Calculated properties

GFN1-xTB (tight binding) gives Ge2Si3 in R3m (+2.4% biaxial strain in the (0001) plane, other dimensions held) an energy relative to the unstrained structure of 14.42 meV/atom and a mean biaxial stress (tension positive) of 3.853 GPa.
GFN1-xTB (tight binding) predicts that alpha-Sn (-1.5% biaxial strain in the (001) plane) has an energy relative to the unstrained structure of 2.826 meV/atom and a mean biaxial stress (tension positive) of -0.877 GPa.
Tersoff (force field) gives trigonal Ge3Si in #156 (+3.6% shear strain between [1-100] and [0001]) an energy relative to the unstrained structure of 4.622 meV/atom and a shear component of the stress tensor of 1.863 GPa.
PET-OMAD-S+D3(BJ) (machine-learned potential) gives MgO (+1.2% biaxial strain in the (001) plane) an energy relative to the unstrained structure of 2.853 meV/atom and a mean biaxial stress (tension positive) of 4.060 GPa.
DFT-PBEsol gives monoclinic GeSi2 in #12 (-4.5% biaxial strain in the (001) plane) an energy relative to the unstrained structure of 58.83 meV/atom and a mean biaxial stress (tension positive) of -10.29 GPa.
SevenNet-l3i5 (machine-learned potential) gives GeSi3O8 in C2/m (+1.5% biaxial strain in the (100) plane, other dimensions held) an energy relative to the unstrained structure of 7.912 meV/atom and a mean biaxial stress (tension positive) of 9.773 GPa.
SCAN predicts that orthorhombic KBiHf2O6 in #25 (-3% uniaxial strain along [010]) has an energy relative to the unstrained structure of 8.804 meV/atom and a stress along the uniaxial loading direction (positive for tension) of -6.547 GPa.
PBE+D3(BJ) predicts that CdI2-type HfS2 (+1% biaxial strain in the (0001) plane, other dimensions held) has an energy relative to the unstrained structure of 1.712 meV/atom and a mean biaxial stress (tension positive) of 1.665 GPa.
PET-OMAD-S (machine-learned potential) gives orthorhombic CoNiGeSi in #26 (+3.6% shear strain between [001] and [100]) an energy relative to the unstrained structure of 6.670 meV/atom and a shear component of the stress tensor of 4.824 GPa.
DFT (LDA) predicts that trigonal Ga4TeSeS2 in #156 (+1.5% biaxial strain in the (0001) plane) has an energy relative to the unstrained structure of 3.802 meV/atom and a mean biaxial stress (tension positive) of 1.691 GPa.
PET-MAD-S 1.6 (machine-learned potential) gives trigonal CdZnTe2 in #156 (+0.5% biaxial strain in the (0001) plane) an energy relative to the unstrained structure of 0.357 meV/atom and a mean biaxial stress (tension positive) of 0.358 GPa.
DFT-PBE gives monoclinic In3P2As in #8 (-3% biaxial strain in the (001) plane, other dimensions held) an energy relative to the unstrained structure of 22.75 meV/atom and a mean biaxial stress (tension positive) of -4.670 GPa.
SevenNet-0 (machine-learned potential) predicts that monoclinic GaAlN2O8 in #5 (-0.8% biaxial strain in the (001) plane) has an energy relative to the unstrained structure of 0.270 meV/atom and a mean biaxial stress (tension positive) of -0.487 GPa.
PET-OMat-S (machine-learned potential) predicts that hexagonal LaPrCl6 in #174 (+1.6% biaxial strain in the (0001) plane) has an energy relative to the unstrained structure of 1.753 meV/atom and a mean biaxial stress (tension positive) of 0.558 GPa.
CHGNet 0.3.0+D3(BJ) (machine-learned potential) predicts that tetragonal Ba3In2O6 in #139 (-0.8% biaxial strain in the (100) plane) has an energy relative to the unstrained structure of 0.420 meV/atom and a mean biaxial stress (tension positive) of -0.654 GPa.
PET-MAD-S 1.6 (machine-learned potential) gives orthorhombic ZrP2S6 in #43 (-2.4% biaxial strain in the (100) plane) an energy relative to the unstrained structure of 3.908 meV/atom and a mean biaxial stress (tension positive) of -0.934 GPa.